DFT results

indium segregated at the Mo(110)∥TiN(001) coincidence interface, one solute atom per 0.84 nm², matched at 12:10 surface cells, rotated by 26.2°, TiN strained by -1.9% and -4.1% by RPBE (remark: not checked against measurements; an idealized interface, with no sites tried inside the TiN) -> energy change on moving the solute from a substitutional site in bulk Mo to the most stable segregation site -0.57 eV
pristine Rh(111), C atom (bonded to H, 2 C and Pt) of intact adsorbed Pt(MeCp)Me3, coverage 1.01 per nm² by r²SCAN+rVV10 (remark: partly dissociated, with a bond stretched by over 18%) -> C-H bond distance 1.10 Å, minimum C–C bond length 1.50 Å, length of the longest carbon–carbon bond 1.52 Å, C-Pt bond distance 2.20 Å, Δz above the uppermost heavy atom of the adsorbate-free surface 2.6 Å
amorphous In-Ga-Zn oxide (In:Ga:Zn = 2:3:1), In atom (bonded to 6 O at 2.12 to 2.30 Å), defect-free, quenched sample 6 by LAK on r²SCAN geometries (remark: such values missed their lab check, which had only other elements; a learned potential made the glass) -> ¹¹⁵In C_Q 156 MHz
O vacancy near the interface of SiO2 on Si-strained Si0.75Ge0.25(110), 2.4 Å into the amorphous SiO2 from interface 1, at a site bonded to 2 Si by HSE06 (remark: one site in one model; shallow levels aren't counted) -> charge state stable throughout the band gap of Si0.75Ge0.25 0.00 e
Co(acac)3 adsorbed on Co/Si-terminated CoSi(100) precovered with 1.9 N(CH3)2 per nm², 1.56 nm² cell, acac: acetylacetonate by r²SCAN+rVV10//rev-vdW-DF2 (remark: the same calculation in rev-vdW-DF2 missed its lab check on clean surfaces; the slab's lower magnetic state isn't used) -> chemisorption or physisorption energy (negative if bound) -1.56 eV, change in adsorption energy relative to the clean surface (positive = weaker binding) 0.99 eV
amorphous InGaZnO4 (cooled at 270 K/ps), O atom (of a hydroxyl; neighbours Zn at 2.06 Å (which has 4 O), In at 2.11 Å (5 O), Zn at 2.26 Å (5 O); H at 0.978 Å; 0.98 Å from the defect) at interstitial H (charge +1; as a hydroxyl; nearest metals Zn at 2.2 Å, Ga at 2.4 Å, Zn at 2.6 Å, Zn at 2.7 Å and In at 2.7 Å) by LAK with a full core hole on r²SCAN geometries (remark: such values missed their lab check; a learned potential made the glass) -> O K-edge XANES onset shift (same atom, with defect minus without) 1.65 eV, change in oxygen K-edge X-ray absorption centroid energy from that of the same atom without the defect 0.76 eV
α-cristobalite SiO2(101) surface with 4.9 single silanol groups/nm², reaction O-SiHCl2* + H2O → O-SiCl2(OH)* + H2 (co-reactant's ligand exchange; following O-H* + SiHCl3 → O-SiHCl2* + HCl; the grafted Si is bonded to one O of the surface), 1.63 nm² cell by r²SCAN+rVV10 (remark: charges from the smooth valence density) -> QTAIM charge on the reacting Si atom at the transition state 3.04 e
gas-phase dissociative electron attachment e⁻ + BMe2(NiPr2) → BMe2⁻ + NiPr2 by PBE0-D3(BJ)//ωB97X-D3(BJ) (remark: not checked against measurements) -> thermochemical threshold E_th(0 K) 5.02 eV
a-InGaZnO (In:Ga:Zn = 1:1:2), In atom (with a share of the trapped electrons; neighbours O at 2.12, 2.16, 2.30 and 2.32 Å; nearest metal Ga at 2.66 Å; 1.63 Å from the defect) at an O vacancy holding one H (charge -1; as H on metal; the missing O was bonded to 1 In, 1 Ga and 2 Zn; nearest metals In at 1.6 Å, Ga at 1.6 Å, Zn at 2.5 Å, Ga at 2.9 Å and Zn at 2.9 Å) by HSE06 on r²SCAN geometries (remark: such values missed their lab check, which had only other elements; a learned potential made the glass; metals trap two of the electrons, and in HSE06 such forms are almost never as stable as charge +1; the sign means little, as η is near 1) -> ¹¹⁵In C_Q 207 MHz, electric-field-gradient (EFG) asymmetry η 0.85
a-InGaZnO (In:Ga:Zn = 1:4:1), H atom (neighbours Ga at 1.62 Å (which has 3 O), Ga at 1.79 Å (4 O); nearest O at 2.49 and 2.69 Å) at an O vacancy holding two H (charge 0; as two H on metals; the missing O was bonded to 3 Ga and 1 Zn; nearest metals Ga at 1.7 Å, Ga at 2.0 Å, Ga at 2.4 Å, Zn at 2.7 Å and Ga at 3.5 Å) by HSE06 on r²SCAN geometries (remark: such values missed their lab check, which had only other elements; a learned potential made the glass) -> nuclear quadrupole coupling constant C_Q of ²H 0.090 MHz, electric-field-gradient (EFG) asymmetry η 0.20
rhombohedral gallium oxide (Ga2O3) (R-3c), corundum-type structure, in tension along [2-1-10], other stresses relaxed by r²SCAN (remark: past the first instability in r2SCAN) -> deformation energy ΔE at 11.6% strain in tension 102.0 meV/atom, deformation energy ΔE at 12.1% strain in tension 108.4 meV/atom, deformation energy ΔE at 12.5% strain in tension 114.6 meV/atom, deformation energy ΔE at 13.1% strain in tension 123.6 meV/atom, deformation energy ΔE at 13.8% strain in tension 131.9 meV/atom, deformation energy ΔE at 15% strain in tension 147.2 meV/atom
initially bare Al(110), then modified (added O: 1.1 per nm²), recoil ejection of AlO from the surface, kick along the outward normal to the group AlO as a whole with ligands that it shared with its neighbours, which has 6 Al-Al and 2 O-Al bonds to the surface and whose Al lies 0.43 Å below the highest atom, 0.90 nm² cell at 0 K by r²SCAN+rVV10 on r²SCAN geometries (remark: the same calculation in r2SCAN missed its lab check on differences between elements' cohesive energies) -> unrelaxed removal energy of neutral AlO (all atoms fixed) 6.12 eV